Simulation summary

* methylated amorphous SiO₂ with 2.8 Si-CH₃/nm² and 1.4 OH/nm² (model of SiOCH), reaction BuNH2 → C4H10N* + H* (by N-H scission, opening one of the surface's Si-O bonds; BuNH2 = butylamine), 1.45 nm² surface unit cell: rev-vdW-DF2//r2SCAN+rVV10 (remark: r2SCAN+rVV10 missed its lab check on barriers; a lower path may exist; one patch of a glass that a learned potential made; the slab may have a lower form) activation barrier (from the adsorbed state) 1.49 eV, transition-state energy (relative to the separated reactants) 0.46 eV
* Si(100)-(2×1)-H with singly H-terminated dimer atoms, reaction Si-H* + MoCl5 → Si-Cl* + MoHCl4 (ligand's swap with surface hydrogen), surface cell area 1.18 nm²: HSE06-D3(BJ)//r2SCAN+rVV10 with a CCSD(T) cluster correction (remark: not checked against measurements) activation barrier (from the adsorbed state) 0.79 eV, transition-state energy (relative to the separated reactants) -0.17 eV, reverse barrier (from the adsorbed products) 0.77 eV, overall barrier (largest rise from any state to a later one, desorption included) 0.79 eV